Computed values

| crystal | system | theory | remark | harmonic vibrational wavenumber ν̃ [cm-1] |
|---|---|---|---|---|
| a-SiO2 (4.1 OH/nm²) | band of the bend of OH bonded to Si (mixed with the Si-O stretch of OH bonded to Si; the highest in wavenumber of 3 such; one mode per cell) at the reacting site after the step O-H* + O-MoCl4* → (O)2MoCl3* + HCl (earlier: MoCl5 binds at O-H and loses Cl as HCl), 1.5 nm² supercell | r2SCAN+rVV10 | such values missed their lab check in r2SCAN+rVV10; one small patch, and a learned potential made the glass; the product may have lower forms | 906 |